Calculated properties

splitting of chemisorbed SiCl$_2$F into adsorbed SiClF and a chlorine adatom on Si-terminated WSi$_2$(112) with the tetragonal structure was studied in rev-vdW-DF2 (remark: not checked against measurements), where its reaction energy E$_{rxn}$, non-interacting separate adsorbates equals -0.31 eV.
Within LDA, a cell of 16 MgO formula units in the NaCl structure with 2 Be substituting for Mg (one quasi-random cell, (111) film clamped to the lattice of NbN, space group P1, pseudocubic axes a ≤ b ≤ c) (remark: the same calculation in r2SCAN+rVV10 missed its lab check; r2SCAN+rVV10 missed a lab check of how strain shifts anatase's soft mode) is found to have a soft-mode frequency (E ∥ a) of 393 cm^-1, a frequency of the soft mode polarized along b of 371 cm^-1, a soft TO mode frequency for E ∥ c of 168 cm^-1, a fraction of the a-axis ionic permittivity due to the soft mode of 0.08, a relative contribution of the soft mode to the lattice dielectric constant along b of 0.06 and a fraction of the c-axis ionic permittivity due to the soft mode of 0.08.
single Na atom on freestanding monolayer 1H-TaS$_2$ with an O_S substitutional defect in the upper face (where it lands from above) was studied in rev-vdW-DF2, where its QTAIM charge of Na equals 0.90 e, its Hirshfeld spin moment of Na equals 0.00 μ_B, its N↑ − N↓ equals 0 μ_B, its nearest-neighbour Na–O distance equals 2.26 Å, its nearest-neighbour Na–S distance equals 2.87 Å and its nearest-neighbour Na–Ta distance equals 3.52 Å.
Within HISS, amorphous indium gallium zinc oxide (In:Ga:Zn = 10:1:1 in atomic ratio) with interstitial oxygen (at a site where it rests at charge 0 as a peroxide ion, with O bonded to Ga at 1.87 Å, In at 2.24 Å, and O bonded to In at 2.21 Å, In at 2.30 Å, Fermi level at the conduction band minimum, against ½O2) (remark: a learned potential made the glass; not checked against measurements, and a related check on crystals missed; a single hole may be bound too weakly; one site in one model) is found to have a formation energy in charge state -1 of 0.78 eV.
Within DD-PBE0, chlorine substituting for oxygen in amorphous indium gallium oxide with In:Ga = 2:1 (mean over sites, Fermi level at the conduction band minimum, against ½Cl2 and ½O2) (remark: a learned potential made the glass; not checked against measurements; some sites trap no further electrons) is found to have a formation energy in charge state +1 of 2.27 eV.
Within optB86b-vdW on r2SCAN geometries, $\mathrm{Cu_{i}}$ migration in TaC (tantalum monocarbide) [Fm-3m, #225] (remark: not checked against measurements) is found to have a migration energy for three-dimensional diffusion of 2.36 eV and a highest saddle-point energy along the Cu diffusion path relative to bulk Cu of 8.76 eV.
TiF$_3$ adsorbed on C49 TiSi$_2$(021) with Si termination (a < c < b setting) was studied in r2SCAN+rVV10//rev-vdW-DF2 (remark: the same calculation in rev-vdW-DF2 missed its lab check; the surface itself rearranges), where its adsorption energy, with more negative values meaning stronger binding equals -2.58 eV and its ΔE$_f$ (vs. Ti(s), HF(g), H$_2$(g)) equals -6.05 eV.
Within r2SCAN on HSE06 geometries, antisite arsenic on the gallium sublattice in GaAs (gallium(III) arsenide) (charge +1, spin 1/2, about Td symmetry, nucleus: As with 3 Ga at 2.47 to 2.48 Å and 1 As at 2.54 Å, with the most spin, mean of 4 alike) (remark: the isotropic part lacks core polarization; in a test radical the isotropic part was over 25% off the all-electron value) is found to have a Fermi contact hyperfine constant of ⁷⁵As of 148 MHz and an axial component T of the As-75 hyperfine tensor (A∥ = a$_{iso}$ + 2T) of 55.5 MHz.
Within PBEsol, boron substituting for nitrogen in θ-tantalum mononitride [P-6m2, #187] (remark: not checked against measurements) is found to have a V$_{rel}$ of 3.3 Å^3, a rate of change of formation energy with (001) in-plane biaxial tensile strain of -151 meV/% and a formation energy change per unit tensile strain under [100] uniaxial stress of -53 meV/%.
Osmium substituting for gallium in GaN (gallium(III) nitride) (net spin 0 μB at charge +1 and 1 μB at charge 0) was studied in HSE06 (remark: such energies were too low in their lab check), where its vertical photoionisation energy for electron release from charge state 0 equals 1.03 eV and its vertical PL energy, valence band hole captured by the defect at q = 0 equals 2.19 eV.
the reaction Ni(cyclo[CCHCHCHCH])(NO)* → Ni(NO)* + cyclo[CCHCHCHCH]* on Ni/Si-terminated NiSi(111) was studied in r2SCAN+rVV10//rev-vdW-DF2 (remark: this method puts whole depositions too far uphill), where its reaction energy E$_{rxn}$, non-interacting separate adsorbates equals 0.02 eV.
Within PBEsol ΔSCF on r2SCAN+rVV10 geometries, a Hf atom (bonded to 10 C and 2 Cl, and to 2 Mo of the surface) of intact adsorbed HfCp2Cl2 on clean Mo(110) (coverage 0.89 per nm²) (remark: not checked against measurements; at best metastable, as a reacted form is lower; less sure for a transition metal in a compound) is found to have a core-level Hf 4f7/2 binding-energy shift (relative to Hf bonded to 2 Cl and 10 C in gaseous HfCp2Cl2, after adding the adsorbate-free surface's work function) of -1.12 eV.
Within ωB97M-V/SMD//B3LYP-D4, the third transition state in the aqueous cleavage of the Ge-Sn bond of GeF3-SnH3 (a cluster model of GeSn) by HF2⁻ (3 further explicit waters, etchant at 1 mol/L, associative path; at this point: Ge-Sn breaks) is found to have a Wiberg index of the scissile Ge–Sn bond to the leaving group of 0.04, a net atomic charge of the germanium centre from intrinsic atomic orbitals of 1.96 e and a partial charge on the leaving tin from intrinsic atomic orbital analysis of -0.14 e.
Within LAK ΔSCF on r2SCAN geometries, the nearest metal to an H on metal at an O vacancy holding two H (charge +2) in amorphous In-Ga-Zn oxide (In:Ga:Zn = 1:1:2) (remark: not checked against measurements; a learned potential made the glass; without the cell's charged background, about 0.2 eV higher per unit of positive charge; some sites include a lasting rearrangement of the glass) is found to have a Zn 2p ⟨ΔE$_b$⟩ over 4 Zn sites (zero at the mean Zn binding energy of the film without defects) of 0.35 eV, a lowest shift in Zn 2p core-electron binding energy (ΔCEBE) among 4 zinc sites, measured from the zinc mean in the defect-free film of -0.04 eV and a Zn 2p core-level shift (CLS) from the mean Zn 2p BE of the defect-free film, maximum across the 4 sites that are Zn of 0.57 eV.
a vacancy of Sn in unsupported monolayer SnSe in the puckered phase was studied in HSE06, where its lowest-energy charge state for a mid-gap Fermi level equals -2 e, its maximum stable defect charge q$_{max}$ equals 0.00 e and its lowest thermodynamically stable charge state equals -2 e.
the reaction IrCp(CO)2* → Ir(CO)2* + (Cp)* on Si-terminated IrSi(011) (axes b < a < c) was studied in rev-vdW-DF2, where its iridium-carbon distance in the activated complex (bond being broken) equals 2.60 Å, its absolute value of the transition-state imaginary frequency, frozen slab equals 147 cm^-1, its net Bader charge on the adsorbate in the activated complex equals -1.15 e and its ΔE$_{ZPE}$‡ for the forward reaction equals -0.05 eV.
The mean line of the regular O atoms inside the amorphous SiO2 on the channel's lower face in a stack of Al2O3/SiO2 on Si(001) was studied in PBEsol on HSE06 geometries (remark: one small model of the interface), where its standard deviation of per-atom O 1s shifts in the initial-state approximation equals 0.26 eV.
Within harmonic transition-state theory on optB88-vdW//rev-vdW-DF2, the reaction Ir(MeCp)* → Ir* + (MeCp)* on Ir(211) (remark: the same calculation in rev-vdW-DF2 missed its lab check on barriers; DFT didn't follow the whole path; the saddle is mainly another motion than the bond's breaking) is found to have a log₁₀ of the forward rate constant k$_f$ (s⁻¹) at 200 °C of -0.2, a log₁₀ of the forward rate constant k$_f$ (s⁻¹) at 300 °C of 2.1, a log₁₀ of the forward rate constant k$_f$ (s⁻¹) at 400 °C of 3.8 and a common logarithm of the rate constant of the back reaction in s⁻¹ per site, at 300 °C and unit coverages of 3.2.
Within RPBE//rev-vdW-DF2, the (111) surface plane of CuAl$_2$ (copper dialuminide) [I4/mcm, #140] (outer planes as cut: Al/Cu2/Al/Al2 at depths of 0.0/0.2/0.4/1.0 Å, axes: 6.0 × 6.0 × 4.9 Å) (remark: not checked against measurements) is found to have a work function of 4.06 eV.
Within ωB97M-V/C-PCM//B3LYP-D4, combined attack by HF(aq) and H$_3$O⁺(aq) on the SiON model cluster Si(OSiH$_3$)$_2$(NH$_2$)-NHSiH$_3$ with rupture of the Si–N bond (3 further explicit waters, etchant at 1 mol/L, its parts already together, associative path) (remark: this method missed its lab check; probably overstates the barrier, as another protonated group would leave first; another path, with a much lower barrier, may be taken instead; ωB97M-V's Si-N barriers are far below those from measured etch rates) is found to have an overall free-energy barrier ΔG‡ (25 °C, largest climb from the reactants or any earlier minimum) of 33.3 kJ/mol and a per-bond log10 TST rate (rate in s⁻¹) for 1 M preassociated etchant at T = 25 °C of 7.0.
Within r2SCAN+rVV10, the etch step (*Ge)GeF3 + HF(g) + NH3(g) → *GeH + GeF4(g) + NH3(g) (HF breaking the last Ge-Ge back bond, with NH3 as the proton's relay; once the site has reacted with 2 HF) on Ge(110) with one H on each top Ge atom (1.36 nm² cell) (remark: the saddle covers only a later part of the step) is found to have a germanium-fluorine distance in the transition-state geometry, for the bond that forms of 1.70 Å, a nitrogen-hydrogen distance in the transition-state geometry, for the bond that forms of 1.02 Å, a germanium-hydrogen distance in the transition-state geometry, for the bond that forms of 1.77 Å, an interatomic F-H distance in the activated complex (bond cleaved by the reaction) of 2.47 Å, an interatomic N-H distance in the activated complex (bond cleaved by the reaction) of 1.41 Å and a Ge-Ge distance at the transition state, a bond that the reaction breaks of 6.32 Å.
Within r2SCAN, O vacancy with 2 added F atoms near the amorphous HfO$_2$/amorphous InGaZn$_4$O$_7$ interface (0.6 Å into the amorphous InGaZn4O7 from interface 1) (remark: one site in one model; a nearby site is lower; a lower state of another sort isn't counted; includes a wider rearrangement of the stack; a lower structure may be missing; not checked against measurements) is found to have a −ΔE for the capture of 2 free F atoms, E$_F$ at the VBM of a-InGaZn$_4$O$_7$ of 6.67 eV, a total binding energy with respect to 2 isolated F atoms (positive = stable), Fermi level at the middle of the a-InGaZn$_4$O$_7$ band gap of 7.99 eV and a binding energy of 2 F relative to free atoms (positive = bound), with the Fermi level at the conduction band minimum of amorphous InGaZn$_4$O$_7$ of 9.31 eV.
Within rev-vdW-DF2//r2SCAN+rVV10, AlMe2Cl adsorbed on hydroxylated α-Al2O3(1-102), with 4.1 terminal OH and 4.1 bridging OH per nm² (coverage 0.82 per nm², intact) (remark: not checked against measurements; counts from the monomer, though the vapour can be largely dimers) is found to have an E$_{ad}$ (negative values indicate attraction to the surface) of -2.08 eV.
Within ωB97M-V/C-PCM//B3LYP-D4, the aqueous cleavage of the Si-O bond of Si(CH3)3-OSiH3 (a cluster model of a low-k organosilicate) by two HF (3 further explicit waters, etchant at 1 mol/L, its parts already together, direct path with no adduct) (remark: this method missed its lab check; the change with temperature is unreliable) is found to have a per-bond log10 TST rate (rate in s⁻¹) for 1 M preassociated etchant at T = 80 °C of -3.6.